Q: What does r2SCAN+rVV10 give for GaGe3As4 (space group P4_332)?
A: The mass per unit volume is 5.00 g/cm3, the E_compound − E_competing phases is 117 meV per atom and the crystal binding energy relative to isolated atoms is 3.47 eV/atom.

Task: estimate the r²SCAN result for LiAgScInO4 (space group P2_1/m).
Answer: mass per unit volume 5.69 g/cm3, E_compound − E_competing phases 54 meV per atom and crystal binding energy relative to isolated atoms 4.97 eV/atom

Q: What does r2SCAN+rVV10 give for Dy2O2I (space group P-3m1)?
A: The mass per unit volume is 8.21 g/cm3, the E_compound − E_competing phases is 165 meV per atom and the DOS at the Fermi level is 0.30 per eV per atom.

Task: estimate the r²SCAN result for Ta2Mo2GaB4 (space group Immm).
Answer: mass per unit volume 11.03 g/cm3, E_compound − E_competing phases 83 meV per atom, crystal binding energy relative to isolated atoms 6.64 eV/atom and DOS at the Fermi level 0.36 per eV per atom

Q: What does r²SCAN give for Cd7Te6S (space group R3m)?
A: The mass per unit volume is 5.57 g/cm3, the E_compound − E_competing phases is 24 meV per atom and the crystal binding energy relative to isolated atoms is 2.30 eV/atom.

Q: What does r2SCAN+rVV10 give for ordered CuTe0.5S1.5 (space group Cc)?
A: The mass per unit volume is 4.92 g/cm3, the E_compound − E_competing phases is 60 meV per atom and the crystal binding energy relative to isolated atoms is 3.48 eV/atom.

Q: What does r²SCAN give for BeGeN2 (space group Pna2_1)?
A: The mass per unit volume is 4.96 g/cm3 and the crystal binding energy relative to isolated atoms is 5.08 eV/atom.

Q: What does r²SCAN give for Hf8Ti16O47Te (space group Cm)?
A: The mass per unit volume is 6.11 g/cm3, the E_compound − E_competing phases is 70 meV per atom and the crystal binding energy relative to isolated atoms is 7.00 eV/atom.

Q: What does r²SCAN give for Ta4B4Sb (space group Immm)?
A: The mass per unit volume is 11.88 g/cm3, the crystal binding energy relative to isolated atoms is 7.25 eV/atom and the DOS at the Fermi level is 0.23 per eV per atom.

Q: What does r²SCAN give for Ca9Mg4Sb9 (space group Pbam)?
A: The mass per unit volume is 3.94 g/cm3, the E_compound − E_competing phases is 21 meV per atom, the crystal binding energy relative to isolated atoms is 3.26 eV/atom and the DOS at the Fermi level is 0.25 per eV per atom.

Q: What does r²SCAN give for PtSi (platinum monosilicide) (space group I4/mmm)?
A: The mass per unit volume is 9.39 g/cm3, the crystal binding energy relative to isolated atoms is 5.60 eV/atom and the DOS at the Fermi level is 0.359 per eV per atom.
Experimentally, PtSi (MnP type, Pnma) has a density of 12.394 g/cm³ (X-ray density).

Task: estimate the r²SCAN result for Hf2Sn (space group C2/m).
Answer: mass per unit volume 11.98 g/cm3, E_compound − E_competing phases 26 meV per atom, crystal binding energy relative to isolated atoms 5.69 eV/atom and DOS at the Fermi level 0.49 per eV per atom

Q: What does r²SCAN give for Ir7Si4 (space group R-3m)?
A: The mass per unit volume is 15.24 g/cm3, the E_compound − E_competing phases is 14 meV per atom, the crystal binding energy relative to isolated atoms is 6.84 eV/atom and the DOS at the Fermi level is 0.57 per eV per atom.

Q: What does r2SCAN+rVV10 give for Rb4BeNb2Te8 (space group P-1)?
A: The mass per unit volume is 4.44 g/cm3, the E_compound − E_competing phases is 60 meV per atom and the crystal binding energy relative to isolated atoms is 3.50 eV/atom.

Q: What does r2SCAN+rVV10 give for Sc5Se6S2 (space group P4_332)?
A: The mass per unit volume is 4.10 g/cm3, the E_compound − E_competing phases is 81 meV per atom, the crystal binding energy relative to isolated atoms is 5.22 eV/atom and the DOS at the Fermi level is 0.33 per eV per atom.

Task: estimate the r²SCAN result for LuYGe2 (space group Amm2).
Answer: mass per unit volume 7.77 g/cm3, E_compound − E_competing phases 8 meV per atom, crystal binding energy relative to isolated atoms 4.97 eV/atom and DOS at the Fermi level 0.42 per eV per atom

Q: What does r2SCAN+rVV10 give for Pd37Se6 (space group Amm2)?
A: The mass per unit volume is 10.35 g/cm3, the E_compound − E_competing phases is 43 meV per atom, the crystal binding energy relative to isolated atoms is 4.28 eV/atom and the DOS at the Fermi level is 1.07 per eV per atom.

Task: estimate the r2SCAN+rVV10 result for Ba2Ge2BN (space group Imm2).
Answer: mass per unit volume 4.96 g/cm3, E_compound − E_competing phases 28 meV per atom, crystal binding energy relative to isolated atoms 4.88 eV/atom and DOS at the Fermi level 0.19 per eV per atom

Task: estimate the r²SCAN result for rocksalt thorium nitride.
Answer: mass per unit volume 11.83 g/cm3, E_compound − E_competing phases -94 meV per atom, crystal binding energy relative to isolated atoms 7.09 eV/atom and DOS at the Fermi level 0.51 per eV per atom
Experimentally, it has a density of 11.9 g/cm³ and a cohesive energy of 1426 kJ/mol (heats of formation).

Q: What does r²SCAN give for MnGaO3 (space group P-1)?
A: The mass per unit volume is 5.75 g/cm3, the E_compound − E_competing phases is 43 meV per atom and the crystal binding energy relative to isolated atoms is 4.96 eV/atom.

Q: What does r2SCAN+rVV10 give for Hf11N12 (space group R-3m)?
A: The mass per unit volume is 13.15 g/cm3, the E_compound − E_competing phases is 63 meV per atom, the crystal binding energy relative to isolated atoms is 7.63 eV/atom and the DOS at the Fermi level is 0.11 per eV per atom.

Q: What does r2SCAN+rVV10 give for Hf5Sn7O24 (space group P1)?
A: The mass per unit volume is 8.13 g/cm3, the E_compound − E_competing phases is 32 meV per atom and the crystal binding energy relative to isolated atoms is 6.22 eV/atom.

Task: estimate the r²SCAN result for CeHf6O9N3 (space group P1).
Answer: mass per unit volume 9.69 g/cm3, E_compound − E_competing phases 75 meV per atom and crystal binding energy relative to isolated atoms 7.54 eV/atom

Q: What does r2SCAN+rVV10 give for V2S5 (vanadium(V) sulfide) (space group P-3m1)?
A: The mass per unit volume is 3.12 g/cm3, the E_compound − E_competing phases is 181 meV per atom, the crystal binding energy relative to isolated atoms is 4.35 eV/atom and the DOS at the Fermi level is 0.24 per eV per atom.
Experimentally, V2S5 (phase not stated) has a density of 3 g/cm³ (specific gravity).

Q: What does r²SCAN give for Os5Si4 (space group R-3m)?
A: The mass per unit volume is 14.48 g/cm3, the E_compound − E_competing phases is 150 meV per atom, the crystal binding energy relative to isolated atoms is 6.77 eV/atom and the DOS at the Fermi level is 0.62 per eV per atom.

Task: estimate the r²SCAN result for Ag3NbO4 (space group P-1).
Answer: mass per unit volume 6.93 g/cm3, E_compound − E_competing phases 54 meV per atom and crystal binding energy relative to isolated atoms 4.61 eV/atom

Task: estimate the r²SCAN result for CoGe (cobalt monogermanide) (space group P-62m) (spin-unpolarized).
Answer: mass per unit volume 8.09 g/cm3, crystal binding energy relative to isolated atoms 4.38 eV/atom and DOS at the Fermi level 0.271 per eV per atom
Measurements on CoGe (Ni3Sn4 type, C2/m) find a density of 8.24 g/cm³ (pycnometric).

Q: What does r2SCAN+rVV10 give for Na2Pd5AlI2Cl2 (space group I4/mmm)?
A: The mass per unit volume is 5.84 g/cm3, the crystal binding energy relative to isolated atoms is 3.64 eV/atom and the DOS at the Fermi level is 0.801 per eV per atom.

Task: estimate the r²SCAN result for KSr2Ca2N2ClF2 (space group R3m).
Answer: mass per unit volume 3.48 g/cm3, E_compound − E_competing phases 51 meV per atom and crystal binding energy relative to isolated atoms 4.26 eV/atom

Q: What does r²SCAN give for LiMgAlTeO6 (space group R3)?
A: The mass per unit volume is 4.84 g/cm3 and the crystal binding energy relative to isolated atoms is 4.86 eV/atom.

Task: estimate the r²SCAN result for P2O5 (space group P41212).
Answer: mass per unit volume 3.37 g/cm3, E_compound − E_competing phases 28 meV per atom and crystal binding energy relative to isolated atoms 5.09 eV/atom
Experimentally, P2O5 (amorphous) has a density of 2.387 g/cm³. Experimentally, P2O5 (hexagonal, R3c) has a cohesive energy of 4.9512 eV per atom (0 K).

Q: What does r²SCAN give for ilmenite NaSbO3 (space group R-3)?
A: The mass per unit volume is 4.94 g/cm3, the E_compound − E_competing phases is -86 meV per atom and the crystal binding energy relative to isolated atoms is 4.22 eV/atom.
In the lab, NaSbO3 (R-3) shows a density of 4.8 g/cm³ (powder, commercial grade, about 95% pure).